According to LDA on r²SCAN+rVV10 geometries, an unsupported 8-cation-layer HfO2 (011) slab cleaved from the monoclinic P21/c phase (H2O coverage of 1 per 37 Å² on each side) (remark: not checked against measurements) has a total energy referenced to the bulk monoclinic (P21/c) crystal and isolated H2O molecules at T = 0 K of 224.4 meV per cation.
At the ωB97X-D3(BJ) level, gaseous NiCp(allyl)⁻ (doublet, anion of: (allyl)(cyclopentadienyl)nickel) shows a zero-point energy of 4.077 eV.